HSE06 + a hydrogenic model with r2SCAN's band mass gives the point defect Ge_In in zinc-blende indium phosphide (remark: this method missed its lab check) a donor level (1+/0) above Ev of 1.42 eV and a donor level (1+/0) below Ec of 0.00 eV.
transition-state theory on PBEsol predicts that one adsorbed Cu atom at a step along the close-packed direction of Cu(100) with an alternating Cu–Ti edge (remark: the same calculation in r2SCAN+rVV10 missed its lab check on barriers; the added element's arrangement is assumed) has a downhill hop rate across the step edge, per path, 25 °C of 0.44 s⁻¹, a downhill hop rate across the step edge, per path, 100 °C of 180 s⁻¹, a downhill hop rate across the step edge, per path, 250 °C of 170000 s⁻¹ and a downhill hop rate across the step edge, per path, 400 °C of 7.8e+06 s⁻¹.